First-principles data

| formula | case | functional | quadrupole coupling constant CQ(²⁷Al) [MHz] | local spin population from Voronoi analysis [electrons] |
|---|---|---|---|---|
| aluminum nitride | strontium on the aluminum site, charge 0, spin 1/2, about Cs symmetry, nucleus: Al with 4 N at 1.87 to 1.90 Å, 4.48 Å from the atom with the most spin, mean of 2 alike | DD-PBE0 on HSE06 geometries | -2.83 | 0.005 |